Calculated properties

Compound & Space group & System & Theory & Remark & Result \\
\hline
Ru$_{2}$Al$_{3}$ & I4/mmm & O atoms dispersed at random in the lattice interstices, concentration of 12.0 per 100 host sites, no thermal vibrations, isotropic average & LDA + Kubo-Greenwood on PBEsol geometries & not checked against measurements; a cell changed shape, which a film might not allow & residual resistivity 67.1 μΩ cm; residual resistivity per defect concentration 5.6 μΩ cm per % of sites \\
bare α-Al2O3(0001) & - & surface Al atom (bonded to 3 O, and to O of the adsorbate; 0.2 Å above the adsorbate-free surface's top heavy atom) beside reacted SiMe3(OMe) (split into C3H9OSi (on Al and O) and CH3 (on Al)), coverage 0.73 per nm² & HSE06 ΔSCF on r2SCAN+rVV10 geometries & its lab check passed, but had no case like this; its calibration, in a metal, may not carry over; other products may be lower & core-level Al 2p3/2 binding energy (from the vacuum level of the adsorbate-free surface, calibrated to one measured line) 78.45 eV \\
amorphous MoO3 with 4.1 OH per nm² (a model of molybdenum's native oxide) & - & ethanol adsorbed, 1.46 nm² cell, gas at 10 Pa & transition-state theory on rev-vdW-DF2//r2SCAN+rVV10 & not checked against measurements; one patch of a glass that a learned potential made & log10 of the equilibrium fractional coverage by the intact molecule, ignoring reactions (250 °C) -3.0 \\
zinc blende AlN & - & unstrained & r2SCAN+rVV10 & - & effective coordination number of Al 4.0; mean bond length of Al 1.890 Å; effective coordination number of N 4.0; mean bond length of N 1.890 Å \\
antipolar orthorhombic (Pbca) ZrO$_{2}$ doped with 6.25 cat.% Ti & - & epitaxial constraint: polar phase (111), biaxial strain +3%, orientation of lowest energy for this phase, 1 SQS, Zr$_{30}$Ti$_{2}$O$_{64}$ & r2SCAN+rVV10 & - & effective coordination number of Ti 5.5; mean bond length of Ti 2.028 Å; effective coordination number of Zr 6.7; mean bond length of Zr 2.167 Å; effective coordination number of O 3.4; mean bond length of O 2.155 Å \\
Zr(NMe2)4 adsorbed on Si(100)-(2×1), with one H on each dimer atom & - & coverage 0.85 per nm², intact & r2SCAN+rVV10 & - & net Bader charge on the adsorbate 0.01 e; vacuum level shift on adsorption -0.22 eV \\
*MoO(OH)I$_{2}$ → *MoO$_{2}$I$_{2}$ + *H over Mo(111) & - & - & r2SCAN+rVV10//rev-vdW-DF2 & the same calculation in rev-vdW-DF2 missed its lab check; the barrier may be far too high, as the path may not begin at the reactant's lowest pose & activation barrier from the adsorbed reactant 2.00 eV \\
zinc-blende aluminum arsenide & - & interstitial Mg atom, charge state +2, free-carrier scattering neglected, defect concentration 1 × 10²⁰ cm⁻³ & r2SCAN + T-matrix and Boltzmann transport & this method missed its lab check on dopants that give free carriers; the defect's scattering is probably a little low & mean phonon-defect scattering rate (0.5 THz) 0.0069 ns⁻¹; mean phonon-defect scattering rate (1 THz) 0.14 ns⁻¹; mean phonon-defect scattering rate (1.5 THz) 0.99 ns⁻¹; mean phonon-defect scattering rate (2 THz) 4.6 ns⁻¹; mean phonon-defect scattering rate (3 THz) 52 ns⁻¹; mean phonon-defect scattering rate (4 THz) 90 ns⁻¹ \\
amorphous multicomponent oxide with In, Ga and Zn cations in a mole ratio of 4:2:3 & - & O atom (bonded to 2 In and 2 Zn at 2.02 to 2.24 Å), undefected host, quenched structure no. 4 & DFT-r2SCAN & such values missed their lab check; a learned potential made the glass; the sign means little, as η is near 1 & quadrupole coupling C_Q of ¹⁷O -2.63 MHz; field-gradient asymmetry η 0.96 \\
Sn on In's site near the interface of amorphous HfO2 on amorphous In2O3 & - & 0.3 Å into the amorphous In2O3 from interface 1 & DFT-r2SCAN & one site in one model; shallow levels aren't counted & stable charge across the gap of amorphous In2O3 1 e \\
one Fe atom on free-standing monolayer 1H-MoSe2 with two neighbouring empty Se columns & - & where it lands, in a periodic sheet of 77 atoms & HSE06+rVV10 on r2SCAN+rVV10 geometries & - & highest filled level relative to the vacuum (on the atom's side) -5.47 eV; lowest empty level relative to the vacuum (on the atom's side) -4.51 eV \\
pair of neutral Na and Y atoms in vacuum & - & energetically lowest electronic state obtained & scalar-relativistic r2SCAN & - & energy of the next electron configuration found above the lowest (1.2 Å apart) 0.63 eV; energy of the next electron configuration found above the lowest (1.3 Å apart) 0.23 eV; energy of the next electron configuration found above the lowest (1.4 Å apart) 0.06 eV; energy of the next electron configuration found above the lowest (1.5 Å apart) 0.02 eV; energy of the next electron configuration found above the lowest (1.6 Å apart) 0.21 eV; energy of the next electron configuration found above the lowest (1.8 Å apart) 0.50 eV \\